Ru at the Σ3 (111) symmetric tilt boundary about [11̄0] in bcc W (substituting for W, 1.44 solute atoms per nm²) was studied in r2SCAN + Landauer transport (remark: this method missed its lab check on pure metals' clean boundaries; may not be converged), where its specific resistance added to the clean boundary's equals 0.020 fΩ m², its specific resistance equals 1.49 fΩ m², its mean electron reflection probability equals 55.8 % and its Landauer conductance per area equals 0.3738 ×10¹⁵ S/m².